| Compound | Space group | Functional | Remark | MgO–BaO mixing energy (Fm-3m endmembers as reference) [meV per atom] |
|---|---|---|---|---|
| cubic BaMg3O4 | No. 221 | DFT (r2SCAN) | doubtful: the cell and its end members may not have kept one structure | 727.5 |